Calculated properties

| Formula | Space group | Case | Functional | Remark | Result |
|---|---|---|---|---|---|
| o-HfO2 | Pca2_1, no. 29 | magnesium–zirconium complex (Mg_Hf–Zr_Hf), lowest formation energy configuration for each q | DFT (r2SCAN) | not checked against measurements | charge-state -2 relaxation volume, Fermi level pinned to the valence band edge 3.1 Å3; relaxation volume in charge state -2 with the Fermi level at the conduction band minimum -0.4 Å3; biaxial strain coefficient of the formation energy ((001) plane, tensile strain positive) in charge state -2, Fermi energy at the valence-band maximum -32 meV/%; strain sensitivity of the charged-state formation energy at the VBM, q = -2, uniaxial tensile stress along [100], signed per unit tensile strain 25 meV/% |
| 4H-SiC | - | scandium–carbon complex (Sc_Si–C_i), lowest formation energy configuration for each q | DFT (r2SCAN) | not checked against measurements | charge-state +1 relaxation volume, Fermi level pinned to the valence band edge 19.5 Å3; relaxation volume in charge state +1 with the Fermi level at the conduction band minimum 19.8 Å3; biaxial strain coefficient of the formation energy ((001) plane, tensile strain positive) in charge state +1, Fermi energy at the valence-band maximum -773 meV/%; minimum ∂E_form/∂ε over orientations, uniaxial tension along [100] with lateral relaxation, charge state +1, Fermi level at Ev -347 meV/%; maximum strain derivative of the defect formation energy over orientations, uniaxial tension along [100], charge state +1, Fermi level at the VBM -233 meV/% |
| α-Al2O3 | - | rhenium on the aluminum site (Re_Al), lowest formation energy configuration for each q | hybrid DFT (HSE06) | not checked against measurements | charge-state -1 relaxation volume, Fermi level pinned to the valence band edge 10.1 Å3; relaxation volume in charge state -1 with the Fermi level at the conduction band minimum 1.9 Å3 |
| Si-I | - | antimony–zinc complex (Sb_Si–Zn_Si), lowest formation energy configuration for each q | DFT (r2SCAN) | - | charge-state -1 relaxation volume, Fermi level pinned to the valence band edge 12.4 Å3; relaxation volume in charge state -1 with the Fermi level at the conduction band minimum 15.2 Å3; biaxial strain coefficient of the formation energy ((001) plane, tensile strain positive) in charge state -1, Fermi energy at the valence-band maximum -95 meV/%; minimum ∂E_form/∂ε over orientations, uniaxial tension along [110] with lateral relaxation, charge state -1, Fermi level at Ev -48 meV/%; maximum strain derivative of the defect formation energy over orientations, uniaxial tension along [110], charge state -1, Fermi level at the VBM -41 meV/% |